Computed values

Crystal, Space group, Method, Result
trigonal ZrWS₃Te, "P3m1, no. 156", r²SCAN+rVV10, crystal density 6.234 g/cc; average nearest-neighbor distance ⟨d_NN⟩ 2.545 Å; unit-cell parameter a 3.499 Å; c-axis lattice parameter 12.53 Å; ⟨d⟩ from the W site to its 6 NNs 2.461 Å
trigonal Na₃HCl₂, "P3̄m1, no. 164", HSE, calculated band gap 5.13 eV